| compound | case | functional | remark | result |
|---|---|---|---|---|
| Sn at the Mo(110)/β-Si3N4(0001) coincidence interface | one impurity atom per 1.05 nm², near-coincidence match of 15:2 surface cells, in-plane rotation 19.5°, misfit accommodated by straining Si3N4 3.6% and 1.5% | RPBE | the same calculation in r2SCAN missed its lab check; an idealized interface, with no sites tried inside the Si3N4; the fracture surfaces are metastable; the parted face has a broken bond, near which the guest sits; includes a transfer of charge that parted faces wouldn't have | Rice-Wang change in the work of separation per solute atom (negative if embrittling) (solute on the Si3N4 fracture surface) -1.46 eV |
| Cr→Rh substitution (Cr in place of Rh) at the Σ3 (111)[1-10] symmetric tilt GB in CsCl-structure RhAl | 1 solute atom per 0.61 nm² | r2SCAN meta-GGA | not checked against measurements; the fracture surfaces are metastable | Rice-Wang change in the work of separation per solute atom (negative if embrittling) (solute at its most stable site on either fracture surface) -1.03 eV; change in the work of separation per area (solute at its most stable site on either fracture surface) -0.27 J/m²; free-surface segregation energy from a substitutional site in bulk RhAl (negative if bound) (solute at its most stable site on either fracture surface) -1.48 eV |
| Mo at the coincidence interface of Ru(0001) with N-terminated wurtzite AlN(000-1) | one solute atom per 0.76 nm², matched at 4:3 surface cells, rotated by 30°, AlN strained by 0.5% and 0.5% | DFT (PBEsol) | the same calculation in r2SCAN missed its lab check; an idealized interface, with no sites tried inside the AlN; includes a transfer of charge that parted faces wouldn't have | Rice-Wang change in the work of separation per solute atom (negative if embrittling) (solute on the AlN fracture surface) -1.62 eV |
| Ru substituting for Ti at the coherent interface of C54 TiSi2(001) with O-terminated α-quartz SiO2(0001) | one solute atom per 0.59 nm², matched at 1:1 surface cells, rotated by 0.1°, SiO2 strained by -2.9% and -3.4%, with a the shortest axis and c the longest | RPBE | the same calculation in r2SCAN missed its lab check; an idealized interface, with no sites tried inside the SiO2; the conductor would break within itself first; the fracture surfaces are metastable; the bare oxygen-rich face may have a lower form | Rice-Wang change in the work of separation per solute atom (negative if embrittling) (solute on the TiSi2 fracture surface) -0.35 eV |
| V at a Σ = 11 (332)[1-10] symmetric tilt GB in body-centred cubic Mo | 1 solute atom per 0.93 nm² | r2SCAN meta-GGA | only its sign was checked against measurements | Rice-Wang change in the work of separation per solute atom (negative if embrittling) (solute at its most stable site on either fracture surface) -0.19 eV; change in the work of separation per area (solute at its most stable site on either fracture surface) -0.03 J/m² |
| Ru at the Rh(111)/N-terminated wurtzite AlN(000-1) coincidence interface | one impurity atom per 0.75 nm², near-coincidence match of 4:3 surface cells, in-plane rotation 30°, misfit accommodated by straining AlN -0.1% and -0.1% | DFT (PBEsol) | the same calculation in r2SCAN missed its lab check; an idealized interface, with no sites tried inside the AlN; includes a transfer of charge that parted faces wouldn't have | Rice-Wang change in the work of separation per solute atom (negative if embrittling) (solute on the AlN fracture surface) 0.05 eV |
| tin at the coincidence-lattice interface of iridium (111) with the oxygen-terminated (0001) face of α-quartz SiO2 | one impurity atom per 0.83 nm², near-coincidence match of 13:4 surface cells, in-plane rotation 13.9°, misfit accommodated by straining SiO2 -0.4% and -0.4% | DFT (PBEsol) | the same calculation in r2SCAN missed its lab check; an idealized interface, with no sites tried inside the SiO2; the partner has distorted; the fracture surfaces are metastable; the bare oxygen-rich face may have a lower form | Rice-Wang change in the work of separation per solute atom (negative if embrittling) (solute on the Ir fracture surface) -0.30 eV |
| Cu substituting for Ti at the Σ5 (210)[001] symmetric tilt grain boundary in rock-salt TiN | one solute atom per 0.80 nm² | DFT (PBEsol) | not checked against measurements | Rice-Wang change in the work of separation per solute atom (negative if embrittling) (solute left where the cleavage finds it) -0.41 eV |
| S at the Mo(110)/TaN(0001) coincidence interface with N-terminated WC-type TaN | one impurity atom per 1.05 nm², near-coincidence match of 15:14 surface cells, in-plane rotation 0.4°, misfit accommodated by straining TaN 1.4% and -0.7% | DFT (PBEsol) | the same calculation in r2SCAN missed its lab check; an idealized interface, with no sites tried inside the TaN; the fracture surfaces are metastable | Rice-Wang change in the work of separation per solute atom (negative if embrittling) (solute on the TaN fracture surface) -1.50 eV |
| Mn substituting for Al at the coincidence interface of Al-terminated θ-CuAl2(001) with Ti(0001) | one solute per 1.08 nm² of interface, lattice-matched at 3:15 surface cells with a 15° twist, mismatch strain of 0.1% and -3.6% taken up by Ti | r2SCAN meta-GGA | this method missed its lab check; an idealized interface, with no sites tried inside the Ti; the partner has distorted; the host has moments that may be an artifact; the interface was relaxed in a higher electronic state; the conductor would break within itself first; the fracture surfaces are metastable | Rice-Wang change in the work of separation per solute atom (negative if embrittling) (solute on the CuAl2 fracture surface) 0.17 eV; change in the work of separation per area (solute on the CuAl2 fracture surface) 0.03 J/m² |
| interstitial O at the Σ9 (221)[1-10] symmetric tilt grain boundary in fluorite CoSi2 | one solute atom per 1.27 nm² | r2SCAN meta-GGA | not checked against measurements | Rice-Wang change in the work of separation per solute atom (negative if embrittling) (solute at its most stable site on either fracture surface) -1.66 eV; change in the work of separation per area (solute at its most stable site on either fracture surface) -0.21 J/m²; free-surface segregation energy from an interstitial site in bulk CoSi2 (negative if bound) (solute at its most stable site on either fracture surface) -2.83 eV |
| Ti substituting for Ni at the Σ7 (321)[-111] symmetric tilt grain boundary in CsCl-type NiAl | one solute atom per 0.92 nm² | RPBE | not checked against measurements | Rice-Wang change in the work of separation per solute atom (negative if embrittling) (solute left where the cleavage finds it) 0.30 eV |
| Mn substituting for Sc at the coincidence interface of Al3Sc(111) with Ti(0001) | one solute atom per 0.87 nm², matched at 1:4 surface cells, rotated by 0°, Ti strained by -1.6% and -1.6% | RPBE | the same calculation in r2SCAN missed its lab check; an idealized interface, with no sites tried inside the Ti; the conductor would break within itself first | Rice-Wang change in the work of separation per solute atom (negative if embrittling) (solute on the Al3Sc fracture surface) 0.37 eV |
| Ge at the Σ5 (210)[001] symmetric tilt grain boundary in fcc Rh | one solute atom per 0.81 nm² | RPBE | only its sign in r2SCAN was checked against measurements | Rice-Wang change in the work of separation per solute atom (negative if embrittling) (solute left where the cleavage finds it) -0.71 eV |
| Cu at the Ir(111)/TaN(0001) coincidence interface with N-terminated WC-type TaN | one impurity atom per 1.02 nm², near-coincidence match of 16:13 surface cells, in-plane rotation 13.9°, misfit accommodated by straining TaN 2.7% and 2.7% | DFT (PBEsol) | the same calculation in r2SCAN missed its lab check; an idealized interface, with no sites tried inside the TaN; the fracture surfaces are metastable | Rice-Wang change in the work of separation per solute atom (negative if embrittling) (solute on the TaN fracture surface) 1.08 eV |
| Mn_Si substitutional defect at the coincidence-site interface of tetragonal-phase WSi2(110) and Ti-terminated TiN(111) | one impurity atom per 0.71 nm², near-coincidence match of 4:9 surface cells, in-plane rotation 0.2°, misfit accommodated by straining TiN 1.2% and 0.4% | DFT (PBEsol) | the same calculation in r2SCAN missed its lab check; an idealized interface, with no sites tried inside the TiN; the conductor would break within itself first | Rice-Wang change in the work of separation per solute atom (negative if embrittling) (solute on the WSi2 fracture surface) -0.95 eV |
| interstitial C at the Σ5 (210)[001] symmetric tilt grain boundary in fluorite NiSi2 | 1 solute atom per 1.30 nm² | RPBE | not checked against measurements; may depend strongly on the coverage; the cut leaves faces that lie above the crystal's plain ones | Rice-Wang change in the work of separation per solute atom (negative if embrittling) (solute at its most stable site on either fracture surface) 0.12 eV |
| lithium impurity at the CSL Σ3 (111)[1-10] symmetric tilt boundary in face-centred cubic copper | 1 solute atom per 0.66 nm² | RPBE | only its sign in r2SCAN was checked against measurements | Rice-Wang change in the work of separation per solute atom (negative if embrittling) (solute at its most stable site on either fracture surface) -0.36 eV |
| Mn-for-Mo substitution at the CSL interface of tetragonal MoSi2(110) and WC-type TaN(0001) (Ta-terminated) | one impurity atom per 0.71 nm², near-coincidence match of 4:9 surface cells, in-plane rotation 0.1°, misfit accommodated by straining TaN 2.8% and 2.5% | DFT (PBEsol) | the same calculation in r2SCAN missed its lab check; an idealized interface, with no sites tried inside the TaN; the conductor would break within itself first | Rice-Wang change in the work of separation per solute atom (negative if embrittling) (solute on the TaN fracture surface) 2.27 eV |
| Al at the coincidence interface between Ir(111) and bilayer graphene | one solute atom per 0.83 nm², matched at 13:16 surface cells, rotated by 13.9°, graphene strained by -0.5% and -0.5% | RPBE+D4 | the same calculation in r2SCAN missed its lab check; an idealized interface, with no sites tried inside the graphene; its dispersion energy is unsure; its electronic state is unsure | Rice-Wang change in the work of separation per solute atom (negative if embrittling) (solute on the graphene fracture surface) 4.67 eV |
| Co substituting for Al at the coincidence interface of RuAl(110) with N-terminated TiN(111) | one solute atom per 1.64 nm², matched at 13:21 surface cells, rotated by 11.3°, TiN strained by 1.7% and -1.2% | DFT (PBEsol) | the same calculation in r2SCAN missed its lab check; an idealized interface, with no sites tried inside the TiN | Rice-Wang change in the work of separation per solute atom (negative if embrittling) (solute on the RuAl fracture surface) 0.15 eV |
| Cu_Al substitutional defect at the coincidence-site interface of NiAl(110) and Ta-terminated WC-structured TaN(0001) | one impurity atom per 1.51 nm², near-coincidence match of 13:20 surface cells, in-plane rotation 16.1°, misfit accommodated by straining TaN 1.5% and -0.6% | RPBE | the same calculation in r2SCAN missed its lab check; an idealized interface, with no sites tried inside the TaN; the conductor would break within itself first | Rice-Wang change in the work of separation per solute atom (negative if embrittling) (solute on the NiAl fracture surface) 0.60 eV |
| C solute atom at a CSL interface of Cu(111) and Mo(110) | one solute per 1.11 nm² of interface, lattice-matched at 10:8 surface cells with a 5.3° twist, mismatch strain of 0.3% and -1.7% taken up by Mo | RPBE | the same calculation in r2SCAN missed its lab check; an idealized interface, with no sites tried inside the Mo; the conductor would break within itself first | Rice-Wang change in the work of separation per solute atom (negative if embrittling) (solute on the Cu fracture surface) 1.81 eV |
| Ru substituting for Si at the coincidence interface of C54 TiSi2(001) with Si-terminated 3C-SiC(111) | one solute atom per 0.59 nm², matched at 3:7 surface cells, rotated by 10.7°, SiC strained by 1.6% and 1%, with a the shortest axis and c the longest | r2SCAN meta-GGA | this method missed its lab check; an idealized interface, with no sites tried inside the SiC; may depend strongly on the coverage | Rice-Wang change in the work of separation per solute atom (negative if embrittling) (solute on the TiSi2 fracture surface) 0.97 eV; change in the work of separation per area (solute on the TiSi2 fracture surface) 0.26 J/m² |